Computed values

α-cristobalite SiO2(101) with 4.9 single silanols per nm², C atom (in C4H10AlO; bonded to H, O and 2 C) of the adsorbed product of the step O-H* + AlMe2(OiPr) → O-AlMe(OiPr)* + CH4, coverage 0.61 per nm² / HSE06 ΔSCF on r²SCAN+rVV10 geometries (remark: its lab check passed, but had no case like this; the product may have lower forms) / E_B(C 1s) (adsorbate-free surface E_vac = 0, calibrated to one experimental line): 291.77 eV